Fr2NbF6 in P-3m1; PBEsol; DOS within ~0.4 eV of EF: 0.920 states/eV per atom
NbVMo2 in Fm-3m; OFR2; DOS within ~0.2 eV of EF: 0.684 states/eV per atom; average Fermi velocity: 6.562 10⁵ m/s
Hf3Rh2NiGa3 in P-62m, (10-10) surface, 18.4 Å film; r2SCAN+rVV10; DOS within ~0.2 eV of EF: 0.522 states/eV per atom
δ-Ni2Al3; MEAM (force field); volume per atom: 14.0 Å³/atom
Ag2MnGeS4 in I-4, As substituting for S, 1 in 16; LDA (remark: doubtful: it includes the strain energy of another functional's geometry); substitutional energy: 1.61 eV
Zr3TaWC5 in R3m, Hf substituting for Zr (site 3 of 3), 1 in 12; r2SCAN (remark: doubtful: the result may have an error that comes from the set-up or the analysis); substitutional energy: -0.52 eV
Pd20Te7 in R-3, Ag_Pd center (site 3 of 4), 1/20 substitution; PBEsol; DOS within ~0.4 eV of EF: 0.432 states/eV per atom
Hf3ZrTiSe9Cl, 2D slab, middle pair; HSE06; DOS within ~0.4 eV of EF: 0.240 states/eV per atom
MgAg2GeO4 in I-4, (100) facet, thickness t = 10.0 Å; HSE12s; calculated minimum direct energy gap: 2.295 eV
GaAlSeS in P3m1; HSE06+D3(BJ); calculated maximum bandgap in the neighbourhood of the Fermi energy: 2.083 eV; calculated electronic gap between occupied and empty levels: 2.083 eV
Mg3PtAl3Ge2 in P-62m, (10-10) surface, 5.8 Å film; HSE06 (remark: doubtful: it includes the strain energy of another functional's geometry); surface energy: 1.05 J/m^2
PuRh3 in R-3m; HSE06; calculated E_gap: 0.00 eV; vs observed: PuRh3 (AuCu3 type, Pm-3m): band gap = 0 eV (metallic, no gap)
YPtNi in P31m, Pd_Ni center (next to 6 Pt and 3 Y), 1/9 substitution; PBEsol; DOS within ~0.4 eV of EF: 0.680 states/eV per atom
PtAuCuIn in I-4m2, (100) facet, thickness t = 6.0 Å; r2SCAN; mean NN distance: 2.705 angstrom; slab thickness between the outermost nuclei: 4.749 angstrom; shortest interatomic distance d_min: 2.627 angstrom
TiSnPt2S8 in P2/m, S_Pt^× center (site 2 of 2), relative to the pure elements, supercell of 24 atoms; PET-OMat-S (machine-learned potential) (remark: doubtful: it includes the strain energy of another functional's geometry); E_form: 2.73 eV
In5GaSe3S3 in Cm; r2SCAN+D3(BJ); orientationally averaged effective hole mass (harmonic average): 0.309 mₑ
TiMo3S2Te6 in Pm, Fe_Mo center (next to 2 S and 4 Te), 1/6 substitution; SOGGA11 (remark: doubtful: it includes the strain energy of another functional's geometry); substitutional energy: 1.46 eV
La2Y2Ge2O in I4/mmm, B_O center, 1/5 substitution; PBEsol; substitutional energy: 6.50 eV
1T-platinum diselenide in P-3m1; HISS; DOS within ~0.4 eV of EF: 0.085 states/eV per atom
CrCo3 in P4/mmm, Zn_Co center (next to 8 Co and 4 Cr), 1/24 substitution; PBEsol; substitutional energy: 0.20 eV
InGa4As5 in I-4m2; PBEsol; volume per atom: 23.7 Å³/atom
In2S5 in Cc, S_i^× center, 28-atom supercell; r2SCAN+D3(BJ); calculated maximum bandgap in the neighbourhood of the Fermi energy: 1.294 eV; calculated electronic gap between occupied and empty levels: 1.294 eV
Ag5F3Br2 in C2/m; SevenNet-l3i5 (machine-learned potential) (remark: doubtful: it relaxed to a cell whose proportions differ from the given one's by over 8%; without LO-TO splitting); ω_max(Γ): 230 cm^-1
Mo2Re2S5Te3 in Pm, neutral Re vacancy (4-fold site), 48-atom cell; r2SCAN+rVV10; DOS within ~0.4 eV of EF: 0.337 states/eV per atom